Computed values

| Formula | Case | Functional | Remark | Result |
|---|---|---|---|---|
| Ti-doped polar orthorhombic ZrO2 (Pca2₁) with Ti on 6.25% of cation sites | (111) layer biaxially strained by 0%, one Zr30Ti2O64 quasirandom cell, no configurational averaging | r2SCAN+rVV10 | - | effective coordination number of Ti 5.7; mean bond length at Ti sites 2.005 Å; effective coordination number of Zr 6.7; mean bond length at Zr sites 2.143 Å; effective coordination number of O 3.4; mean bond length at O sites 2.131 Å |
| tetragonal (P42/nmc) HfO2 with Ti on 6.25% of the cation sites | clamped to the polar phase's (001) plane at -2% biaxial strain, in its own lowest orientation, one quasi-random Hf30Ti2O64 cell | r2SCAN+rVV10 | the tetragonal cell is distorted, and is tetragonal only on average | effective coordination number of Ti 4.6; mean bond length at Ti sites 1.896 Å; effective coordination number of Hf 6.5; mean bond length at Hf sites 2.113 Å; effective coordination number of O 3.2; mean bond length at O sites 2.099 Å |